Calculated properties

HSE gives CdIn2SiN4 (#121) (remark: without LO-TO splitting) a highest zone-center phonon of 801 cm⁻¹. HSE06@PBE gives WSTe (R3m) (at 2 GPa) a calculated band gap of 0.87 eV. r²SCAN predicts that Al3NPAs (#44) has a volume of 17.1 Å³ per atom. r²SCAN gives RuNi2Cu (#187) a resistivity times mean free path, ρλ (in the basal plane) of 6.247 10⁻¹⁶ Ω m² and a resistivity times mean free path, ρλ (along c) of 6.981 10⁻¹⁶ Ω m². HSE12s+SOC predicts that Zr3NbCN3 (#38) (remark: doubtful: the k-mesh, or the interpolation on it, may be too coarse) has a density of states within about 0.2 eV of the Fermi level of 0.262 states/eV per atom. r2SCAN-L gives BeHgMgSe3 (#44) an electron effective mass of 0.16 electron masses. OFR2 gives Ca2O2BrCl2 (#12) a density of states within about 0.4 eV of the Fermi level of 0.337 states/eV per atom. PET-OMAD-S (machine-learned potential) gives Zn2GeSiBiSb3 (#1) a lowest optical phonon at the zone centre (negative if imaginary) of 43.84 cm⁻¹. GGA-PBEsol gives VAg4 (C2/m) a bulk modulus of 120 GPa. GGA-PBEsol predicts that Sr2Zn3Al4Si (#115) has a calculated band gap of 0.00 eV. PET-MAD-S 1.6 (machine-learned potential) gives LuAgF4 (#123) a lowest optical phonon at the zone centre (negative if imaginary) of 92.67 cm⁻¹. TM gives CsNaO (#129) (remark: doubtful: it relaxed to a cell whose proportions differ from the given one's by over 8%) a volume of 20.6 Å³ per atom.